Computed values

- monoclinic Hf2PtS6 (space group C2/m, #12): r2SCAN+D3(BJ) crystal density 6.504 g/cm3, mean nearest-neighbour (NN) spacing 2.466 Å, a 13.35 Å, lattice parameter b 3.593 Å, cell parameter along the c axis 8.252 Å, conventional unit cell angle β 106.2 degrees
- tetragonal AgBSe2 (space group I-42d, #122): r2SCAN crystal density 6.011 g/cm3, mean nearest-neighbour (NN) spacing 2.230 Å, a 5.783 Å, cell parameter along the c axis 9.140 Å, average bond length from Ag to its 4 closest atoms 2.653 Å
- Cs2TaBrCl3I2 (space group Fmm2): r2SCAN crystal density 4.445 g/cm3, mean nearest-neighbour (NN) spacing 2.829 Å, a 10.69 Å, lattice parameter b 10.96 Å, cell parameter along the c axis 11.32 Å, nearest-neighbor distance averaged over Cl atoms 2.398 Å
- monoclinic ordered ZnTe0.25S0.25Se0.5 (space group Pm, #6): PBEsol crystal density 5.248 g/cm3, mean nearest-neighbour (NN) spacing 2.403 Å, a 6.581 Å, lattice parameter b 4.010 Å, cell parameter along the c axis 6.943 Å, conventional unit cell angle β 90.00 degrees
- orthorhombic Mn4Pt2CuAg (space group C222, #21): r2SCAN (remark: not the ground state) crystal density 10.84 g/cm3, mean nearest-neighbour (NN) spacing 2.687 Å, a 5.441 Å, lattice parameter b 8.068 Å, cell parameter along the c axis 5.455 Å, average bond length from Cu to its 12 closest atoms 2.756 Å
- monoclinic HfNiSiGe (space group Pm, #6): PBEsol crystal density 9.482 g/cm3, mean nearest-neighbour (NN) spacing 2.374 Å, average bond length from Si to its 3 closest atoms 2.301 Å, average bond length from Ge to its 3 closest atoms 2.311 Å
- tetragonal Ti6O2N (space group P4_2/mnm, #136): r2SCAN crystal density 5.028 g/cm3, mean nearest-neighbour (NN) spacing 2.045 Å, a 4.942 Å, cell parameter along the c axis 9.011 Å, average bond length from O to its 6 closest atoms 2.082 Å
- cubic Y4PoTe3 (space group Pm-3m, #221): r2SCAN crystal density 6.572 g/cm3, mean nearest-neighbour (NN) spacing 3.105 Å, a 6.209 Å, average bond length from Po to its 6 closest atoms 3.105 Å, average bond length from Te to its 6 closest atoms 3.105 Å
- trigonal Cs2CeI6 (space group P-3m1, #164): r2SCAN crystal density 4.494 g/cm3, mean nearest-neighbour (NN) spacing 3.274 Å, a 8.451 Å, cell parameter along the c axis 6.974 Å, nearest-neighbor distance averaged over I atoms 3.020 Å
- cubic Nb3CrC4 (space group Pm-3m, #221): PBEsol crystal density 7.460 g/cm3, mean nearest-neighbour (NN) spacing 2.192 Å, average bond length from Nb to its 6 closest atoms 2.192 Å, average bond length from Cr to its 6 closest atoms 2.192 Å
- tetragonal ordered La2Pt3Zn0.5Hg0.5Sn4 (space group I-42m, #121): r2SCAN crystal density 10.56 g/cm3, mean nearest-neighbour (NN) spacing 2.814 Å, a 6.499 Å, cell parameter along the c axis 21.90 Å, average bond length from Zn to its 4 closest atoms 2.665 Å, average bond length from Hg to its 4 closest atoms 2.814 Å
- Mg2Zn4S5Se (space group P1): HSE06 crystal density 3.559 g/cm3, mean nearest-neighbour (NN) spacing 2.374 Å, a 6.796 Å, lattice parameter b 6.810 Å, cell parameter along the c axis 7.497 Å, average bond length from Zn to its 4 closest atoms 2.377 Å